Within DFT (PBE), HgMn3S4 in P-3m1, #164 (at 1.5 gigapascals) is found to have a magnetic moment of 0.21 μB per atom.
Within DFT-LDA, VMoSe3Te in P3m1, #156 is found to have a magnetic moment of 0.10 μB per atom.